Simulation summary

At the r²SCAN+rVV10 level, a P4mm BaTiO$_{3}$(001) ferroelectric capacitor with RuO$_{2}$-terminated SrRuO$_{3}$(001) top and bottom electrodes in short circuit (17 cation planes thick, ending in BaO, cubic perovskite SrRuO3 strained to fit the film, abrupt single-domain model, with La in place of all the outermost cations at its top interface, polarized away from the top interface, reached by spontaneous reversal from the opposite polarity, planes counted from the interface that the polarization points away from) (remark: not checked against measurements) shows a polar cation–anion offset (out of plane, cation plane no. 13) of 0.11 Å, a polar cation–anion offset (out of plane, cation plane no. 14) of 0.13 Å, a polar cation–anion offset (out of plane, cation plane no. 15) of 0.11 Å, a polar cation–anion offset (out of plane, cation plane no. 16) of 0.12 Å and a polar cation–anion offset (out of plane, cation plane no. 17) of 0.14 Å. According to r²SCAN+rVV10, a polar tetragonal (P4mm) PbZr$_{0.5}$Ti$_{0.5}$O$_{3}$(001) slab between the (001) faces of two short-circuited aluminum electrodes (17 cation planes thick, ending in (Zr,Ti)O2, ordered alloy, fcc Al strained to fit the film, abrupt single-domain model, planes counted from the interface that the polarization points away from) (remark: not checked against measurements) has a polar cation–anion offset (out of plane, cation plane no. 13) of 0.39 Å, a polar cation–anion offset (out of plane, cation plane no. 14) of 0.52 Å, a polar cation–anion offset (out of plane, cation plane no. 15) of 0.39 Å, a polar cation–anion offset (out of plane, cation plane no. 16) of 0.48 Å and a polar cation–anion offset (out of plane, cation plane no. 17) of 0.46 Å. According to r²SCAN+rVV10, a polar tetragonal (P4mm) BaTiO$_{3}$(001) slab between the (001) faces of two short-circuited silver electrodes (17 cation planes thick, ending in BaO, fcc Ag strained to fit the film, abrupt single-domain model, planes counted from the interface that the polarization points away from) (remark: not checked against measurements) has a polar cation–anion offset (out of plane, cation plane no. 13) of 0.07 Å, a polar cation–anion offset (out of plane, cation plane no. 14) of 0.09 Å, a polar cation–anion offset (out of plane, cation plane no. 15) of 0.07 Å, a polar cation–anion offset (out of plane, cation plane no. 16) of 0.09 Å and a polar cation–anion offset (out of plane, cation plane no. 17) of 0.08 Å. According to r²SCAN+rVV10, a shorted capacitor of tetragonal (P4mm) KNbO3 (001) between V(001) electrodes (17 cation planes thick, ending in NbO2, bcc V strained to fit the film, abrupt single-domain model, planes counted from the interface that the polarization points away from) (remark: not checked against measurements; the electrode is strained by up to 5.8%) has a polar cation–anion offset (out of plane, cation plane no. 13) of 0.12 Å, a polar cation–anion offset (out of plane, cation plane no. 14) of 0.07 Å, a polar cation–anion offset (out of plane, cation plane no. 15) of 0.10 Å, a polar cation–anion offset (out of plane, cation plane no. 16) of 0.05 Å and a polar cation–anion offset (out of plane, cation plane no. 17) of 0.03 Å. At the r²SCAN+rVV10 level, a shorted MIM structure with nickel-terminated NiAl(001) plates and a (001)-oriented P4mm BaTiO$_{3}$ insulator (17 cation layers, BaO-terminated, CsCl-type NiAl strained to match the film, abrupt interfaces, single domain, layers numbered from the interface the polarization points away from) (remark: not checked against measurements) shows a polar cation–anion offset (out of plane, cation plane no. 13) of 0.11 Å, a polar cation–anion offset (out of plane, cation plane no. 14) of 0.13 Å, a polar cation–anion offset (out of plane, cation plane no. 15) of 0.12 Å, a polar cation–anion offset (out of plane, cation plane no. 16) of 0.13 Å and a polar cation–anion offset (out of plane, cation plane no. 17) of 0.11 Å.